First-principles data

| Formula | System | Method | Remark | Edge a of its 5-atom cell [Å] | Edge b of its 5-atom cell [Å] | Edge c of its 5-atom cell [Å] |
|---|---|---|---|---|---|---|
| P4mm polymorph of BaTiO3 in the bulk | at -2% biaxial strain in its (001) plane | r2SCAN+rVV10 | not checked against measurements | 3.886 | 3.886 | 4.187 |